Calculated properties

[HSE06] substitutional Cl on the Se sublattice next to an adjacent V_Se in the same Se sublayer of unsupported monolayer 2H-MoSe2 (remark: such sites, shapes and spins missed their lab check): shortest Cl–Mo interatomic distance at charge -1 = 2.46 Å, net atomic charge of Cl from Bader analysis, charge state -1 = -0.58 e